According to DFT-r2SCAN, the Si–Li complex (Si_Ga–Li_Zn) in indium gallium zinc oxide (InGaZnO₄) [P2/m, no. 10] (Ga and Zn ordered in rows, charge 0, C1 symmetry, local vibrational mode: the 3rd highest of 4, mostly of atoms other than the defect's Si) (remark: its lab check passed, but had no case like this) has a harmonic vibrational frequency shift on substituting ³⁰Si for the defect's ²⁸Si of -1.7 1/cm. According to PBEsol ΔSCF on r2SCAN+rVV10 geometries, a surface Al atom (bonded to 3 O, and to Cl of the adsorbate; 0.3 Å above the adsorbate-free surface's top heavy atom; one of 3 alike) beside intact adsorbed TaCl5 on bare (0001) surface of α-Al₂O₃ (coverage 0.73 × 10¹⁴ cm⁻²) (remark: its lab check passed, but had no case like this; its calibration, in a metal, may not carry over) has an Al 2p3/2 core-level binding energy (CLBE, from the surface's pre-adsorption vacuum level, aligned to one measured peak) of 78.75 eV. According to r2SCAN+rVV10, (Y, Sc)-codoped ZrO₂ in the antipolar Pbca structure (6.25% and 6.25% cation substitution, respectively, with compensating vacancies at 3.12% of O sites) (zero pressure, one Zr₂₈Y₂Sc₂O₆₂ SQS) has an effective coordination of Y atoms of 6.7, an average bond distance of Y to its bonded neighbors of 2.282 Å, an effective coordination of Zr atoms of 6.6, an average bond distance of Zr to its bonded neighbors of 2.142 Å, an effective coordination of Sc atoms of 6.3 and an average bond distance of Sc to its bonded neighbors of 2.142 Å. At the LAK on r2SCAN geometries level, an O atom (bonded to 1 In and 3 Zn; 3.49 Å from the defect) at interstitial H (charge +1; as a hydroxyl; nearest metals Zn at 2.5 Å, Zn at 2.6 Å, In at 2.6 Å, In at 2.6 Å and Zn at 2.8 Å) in amorphous ternary oxide containing indium and zinc in a mole ratio of 1 to 2 (remark: such values missed their lab check; a learned potential made the glass) shows a ¹⁷O quadrupole coupling constant (C_Q) of -1.79 MHz.